DFT results

* Ag$_2$CdSiTe$_4$ (I$\bar{4}$2m, tetragonal): SCAN+rVV10 electron effective mass m* 0.07 m_e
* Sr$_5$MgSe$_4$S$_2$ (C2/m, monoclinic): r²SCAN (remark: doubtful) electron effective mass m* 0.41 m_e